Computed values

DFT (r2SCAN) predicts that MgTiSiO5 (space group Cc, No. 9) (calculated at 300 K) has an a-axis lattice thermal conductivity of a single 100 nm grain of 3.0 W/mK, a b-axis lattice thermal conductivity of a single 100 nm grain of 3.8 W/mK and a phonon thermal conductivity in the c direction inside one 100 nm grain of 3.1 W/mK.
r2SCAN+U gives MnOF (space group C2/m, No. 12) (calculated at 300 K) an a-axis lattice thermal conductivity of a single 100 nm grain of 4.1 W/mK, a b-axis lattice thermal conductivity of a single 100 nm grain of 13 W/mK and a phonon thermal conductivity in the c direction inside one 100 nm grain of 16 W/mK.
DFT (r2SCAN) gives SrB4S7 (space group Pmn21, No. 31) (calculated at 300 K) an a-axis lattice thermal conductivity of a single 100 nm grain of 1.9 W/mK, a b-axis lattice thermal conductivity of a single 100 nm grain of 3.5 W/mK and a phonon thermal conductivity in the c direction inside one 100 nm grain of 4.0 W/mK.
DFT (r2SCAN) predicts that BaGd2PdO5 (space group P4/mbm, No. 127) (calculated at 600 K) has an a-axis lattice thermal conductivity of a single 100 nm grain of 1.5 W/mK, a b-axis lattice thermal conductivity of a single 100 nm grain of 1.5 W/mK and a phonon thermal conductivity in the c direction inside one 100 nm grain of 1.9 W/mK.
r2SCAN+rVV10 gives In7S10 (space group R32, No. 155) (calculated at 300 K) an a-axis lattice thermal conductivity of a single 100 nm grain of 0.58 W/mK, a b-axis lattice thermal conductivity of a single 100 nm grain of 0.58 W/mK and a phonon thermal conductivity in the c direction inside one 100 nm grain of 1.0 W/mK.
r2SCAN+U gives MgMnO(PO4) (space group Cc, No. 9) (calculated at 600 K) an a-axis lattice thermal conductivity of a single 100 nm grain of 2.1 W/mK, a b-axis lattice thermal conductivity of a single 100 nm grain of 2.3 W/mK and a phonon thermal conductivity in the c direction inside one 100 nm grain of 2.4 W/mK.
r2SCAN+U predicts that NiCrO(PO4) (space group C2/c) (at 300 K) has an a-axis lattice thermal conductivity of a single 100 nm grain of 10 W/mK, a b-axis lattice thermal conductivity of a single 100 nm grain of 9.2 W/mK and a phonon thermal conductivity in the c direction inside one 100 nm grain of 7.0 W/mK.
r2SCAN+U predicts that Ba2YCr3O7 (space group Pmmm, No. 47) (calculated at 600 K) has an a-axis lattice thermal conductivity of a single 100 nm grain of 2.6 W/mK, a b-axis lattice thermal conductivity of a single 100 nm grain of 3.0 W/mK and a phonon thermal conductivity in the c direction inside one 100 nm grain of 2.2 W/mK.